DFT results

DFT (PBEsol) run on SnS-structured monolayer SnTe, at +2% biaxial strain, in a form that is relaxed from a start with the two planes slid opposite ways, and the metals close together between the chalcogens, on the polar form's lattice (remark: not checked against measurements; the gap closes, so it's sensitive to the k-mesh) finished: energy referenced to the polar state = 253.73 meV per 4-atom cell